First-principles data

Zn₃MgSe₂Te₂ (Cmm2) was studied in r²SCAN-L, where its calculated VBM–CBM gap equals 1.48 eV.
A sheet of Hf2S3Se (P21/m) (3 layers) was studied in r²SCAN+rVV10, where its calculated VBM–CBM gap equals 1.19 eV.
Within HISS, Sc₆As₅Se (C2/m) is found to have a calculated VBM–CBM gap of 0.00 eV.
the lithium silver iodide LiAg₅I₆ (P31m) was studied in HSE06@PBE, where its calculated VBM–CBM gap equals 2.82 eV.
Sc₂ZrPd intermetallic (P4/mmm) was studied in r²SCAN+SOC, where its calculated VBM–CBM gap equals 0.00 eV.
The (101̄0) surface plane of lithium gold hydride LiAuH₂ (R3̄m) (9.1 Å thick film) was studied in sX-LDA, where its calculated VBM–CBM gap equals 0.95 eV.
Within HISS, the (100) surface plane of strontium arsenide SrAs (Immm) (13.7 Å thick film) is found to have a calculated VBM–CBM gap of 0.70 eV.
The (001) surface of BaWO4 (P21/m) (14.6 Å film) was studied in r²SCAN, where its calculated VBM–CBM gap equals 3.03 eV.